Simulation summary

OH-terminated amorphous SiO2 (4.1 OH nm⁻²), reaction [C2H3O2]* + Ru(EtCp)(NC4H4) → EtCp* + [C2H3O2]Ru(NC4H4) (Ru(EtCp)(NC4H4) = (ethylcyclopentadienyl)(pyrrolyl)ruthenium) at a full inhibitor layer of acetic acid (bound by AcOH + OH* → C2H3O2* + H2O; 3.4 per nm²), less one molecule per cell,, 1.45 nm² surface unit cell, gas-phase pressure of 10 Pa by transition-state theory on HSE06-D3(BJ)//r2SCAN+rVV10 (remark: not checked against measurements; from a constrained structure, not a true saddle; one patch of a glass that a learned potential made; the slab has a lower form; with estimated vibrations) -> log10 of the net rate per site in s⁻¹, ignoring competing reactions (150 °C) -34.9, log10 of the net rate per site in s⁻¹, ignoring competing reactions (250 °C) -28.6, log10 of the net rate per site in s⁻¹, ignoring competing reactions (350 °C) -24.3